DFT results

HSE06 on r2SCAN geometries predicts that an O atom (bonded to 2 In and 2 Zn; 3.39 Å from the defect) at an O vacancy holding one H (charge -1; as H on metal; the missing O was bonded to 1 In and 3 Zn; nearest metals Zn at 1.5 Å, Zn at 1.8 Å, In at 2.0 Å, Zn at 2.5 Å and Zn at 3.1 Å) in a-In-Zn-O (cation ratio In:Zn = 1:3) (remark: such values missed their lab check; a learned potential made the glass; it may ionize in a larger cell; metals trap two of the electrons, and in HSE06 such forms are almost never as stable as charge +1; the sign means little, as η is near 1) has a quadrupole coupling C_Q of ¹⁷O of 2.04 MHz.

r2SCAN gives an O atom (bonded to 1 In and 3 Zn; 3.05 Å from the defect) at interstitial H (charge -1; as a hydroxyl; nearest metals In at 2.5 Å, Zn at 2.7 Å, Zn at 2.7 Å, Zn at 2.7 Å and Zn at 2.7 Å) in amorphous In-Ga-Zn oxide (In:Ga:Zn = 1:1:4) (remark: such values missed their lab check; a learned potential made the glass; metals trap two of the electrons, and in HSE06 such forms are almost never as stable as charge +1; includes a lasting rearrangement of the glass) a quadrupole coupling C_Q of ¹⁷O of 3.74 MHz and a field-gradient asymmetry η of 0.68.

r2SCAN predicts that an O atom (bonded to 3 In and 1 Zn; 2.83 Å from the defect) at interstitial H (charge -1; as H on metal; nearest metals In at 1.9 Å, In at 2.3 Å, Ga at 3.2 Å, In at 3.2 Å and In at 3.3 Å) in reduced-density amorphous InGaZnO4 (ρ = 5.53 g cm⁻³) (remark: such values missed their lab check; a learned potential made the glass; usually not the lowest form at this charge) has a quadrupole coupling C_Q of ¹⁷O of 1.85 MHz and a field-gradient asymmetry η of 0.51.

LAK on r2SCAN geometries gives an O atom (bonded to 2 In and 1 Ga; 3.92 Å from the defect) at an O vacancy (charge +2; the missing O was bonded to 1 In and 2 Ga; nearest metals Ga at 2.1 Å, In at 2.1 Å, Ga at 2.2 Å, Ga at 2.6 Å and Ga at 3.4 Å) in a-In-Ga-O (cation ratio In:Ga = 1:2) (remark: such values missed their lab check; a learned potential made the glass; includes a lasting rearrangement of the glass) a quadrupole coupling C_Q of ¹⁷O of 5.00 MHz.

LAK on r2SCAN geometries gives an O atom (bonded to 2 In, 1 Ga and 1 Zn; 3.31 Å from the defect) at an O vacancy (charge 0; the missing O was bonded to 2 In, 1 Ga and 1 Zn; nearest metals In at 1.4 Å, Ga at 1.6 Å, In at 2.5 Å, Zn at 2.6 Å and Ga at 3.7 Å) in amorphous phase of In-Ga-Zn-O with 1:3:2 cation stoichiometry (remark: such values missed their lab check; a learned potential made the glass) a quadrupole coupling C_Q of ¹⁷O of -1.58 MHz.

HSE06 on r2SCAN geometries predicts that an O atom (bonded to 3 In and 1 Ga; 2.75 Å from the defect) at an O vacancy (charge 0; the missing O was bonded to 3 In and 1 Zn; nearest metals Zn at 1.8 Å, In at 1.9 Å, In at 2.1 Å, In at 2.2 Å and In at 3.6 Å) in amorphous In-Ga-Zn oxide (In:Ga:Zn = 2:1:1) (remark: such values missed their lab check; a learned potential made the glass; includes a lasting rearrangement of the glass) has a quadrupole coupling C_Q of ¹⁷O of -2.90 MHz.

r2SCAN gives an O atom (bonded to 1 In, 1 Ga and 1 Zn; to 2 In, 1 Ga and 1 Zn without the defect; 2.15 Å from the defect) at an O vacancy (charge +2; the missing O was bonded to 2 In, 1 Ga and 1 Zn; nearest metals Zn at 2.1 Å, In at 2.5 Å, In at 2.5 Å, Ga at 2.7 Å and In at 3.5 Å) in amorphous In-Ga-Zn oxide (In:Ga:Zn = 3:1:1) (remark: such values missed their lab check; a learned potential made the glass; includes a lasting rearrangement of the glass) a quadrupole coupling C_Q of ¹⁷O of 4.84 MHz and a field-gradient asymmetry η of 0.24.

r2SCAN gives an O atom (neighbours Zn at 1.87 Å (which has 4 O), Zn at 1.92 Å (4 O), In at 2.12 Å (5 O); 3.22 Å from the defect) at an O vacancy (charge +2; the missing O was bonded to 1 In, 1 Ga and 2 Zn; nearest metals Zn at 2.4 Å, Zn at 2.4 Å, Ga at 2.6 Å, Zn at 3.3 Å and Ga at 3.4 Å) in amorphous phase of In-Ga-Zn-O with 1:1:2 cation stoichiometry (remark: such values missed their lab check; a learned potential made the glass; includes a lasting rearrangement of the glass) a quadrupole coupling C_Q of ¹⁷O of -2.43 MHz and a field-gradient asymmetry η of 0.73.